r²SCAN+U run on Mn4O7 in P-1, No. 2 finished: volume dependence of the magnetic moment, ∂ln m/∂ln V = 0.29, incompressibility K = 173 GPa
r2SCAN run on La3CuAg3 in Imm2, No. 44 finished: volume dependence of the magnetic moment, ∂ln m/∂ln V = 0.21, incompressibility K = 50.5 GPa
r²SCAN+rVV10 run on Ba8Pd3Ag in R-3m, No. 166 finished: volume dependence of the magnetic moment, ∂ln m/∂ln V = -1.30, incompressibility K = 12.4 GPa
r²SCAN+rVV10 run on EuPd2Bi2 in P4/nmm, No. 129 finished: volume dependence of the magnetic moment, ∂ln m/∂ln V = 0.03, incompressibility K = 78.5 GPa
r2SCAN run on Cs4KHg3F12 in Im-3m, No. 229 finished: volume dependence of the magnetic moment, ∂ln m/∂ln V = 0.12, incompressibility K = 44.0 GPa
r2SCAN run on AgZnMn4Se8 in F-43m finished: volume dependence of the magnetic moment, ∂ln m/∂ln V = 0.58, incompressibility K = 67.1 GPa
r2SCAN run on CaY(BO3)2 in R-3, No. 148 finished: volume dependence of the magnetic moment, ∂ln m/∂ln V = 0.11, incompressibility K = 97.8 GPa
r2SCAN run on CrNi2Ru in Pmmn, No. 59 finished: volume dependence of the magnetic moment, ∂ln m/∂ln V = 3.10, incompressibility K = 202 GPa